We ran r²SCAN+D4 on Al$_2$Si$_2$O$_5$(OH)$_4$ [Cc] and found that its density is 2.65 g/cm³ and its energy above competing phases is 7 meV/atom. Measurements on it find a density of 2.65 g/cm³ (nacrite). We ran HSE on double perovskite La$_2$MgGeO$_6$ and found that its theoretical least direct gap is 6.11 eV and its theoretical band gap with spin-orbit coupling is 5.98 eV.